First-principles data

An In atom (bonded to 6 O; 2.71 Å from the defect) at interstitial H (charge +1; as a hydroxyl; nearest metals In at 2.5 Å, In at 2.7 Å, In at 2.7 Å, Ga at 2.7 Å and Ga at 2.8 Å) in amorphous form of InGaZnO4 was studied in HSE06 on r²SCAN geometries (remark: such values missed their lab check, which had only other elements; a learned potential made the glass), where its ¹¹⁵In C_Q equals 108 MHz.